First-principles data

[rev-vdW-DF2] decomposition of the SiN adsorbate to N and Si adatoms on molybdenum (110) (remark: this method missed its lab check): barrier height from the adsorbed reactant to the transition state = 0.30 eV
[rev-vdW-DF2] reaction cyclo[C(C(C)(CH2))CHCHC(CO)CHCH]* → cyclo[C(C(C)(CH2))CHCHCCHCH]* + CO* on Ru(10-11) (remark: this method missed its lab check): barrier height from the adsorbed reactant to the transition state = 1.03 eV